formula & case & method & remark & smallest bonded Si–Cl distance [Å] & longest Si-Cl bond distance [Å] & height h above the top non-H atom of the adsorbate-free slab [Å] \\
\hline
pristine α-Al$_{2}$O$_{3}$(0001) & Si atom (in Cl3Si; bonded to 3 Cl) of the adsorbed product of the step SiCl3* → SiCl2* + Cl* (earlier: Si2Cl6 dissociates at its bond to SiCl3; SiCl3 = trichlorosilyl), coverage 0.73 per nm² & r2SCAN+rVV10 & the product may have lower forms & 2.09 & 2.40 & 2.7 \\